## Ta$_6$TiRu (I4/mmm)
WC results
DOS within ~0.2 eV of E$_F$: 1.040 states/eV per atom

## Hf$_5$N$_4$ (I4/m), -3.6% biaxial strain in the (110) plane
LDA (VWN) results
remark: doubtful: the k-mesh, or the interpolation on it, may be too coarse
DOS within ~0.2 eV of E$_F$: 0.423 states/eV per atom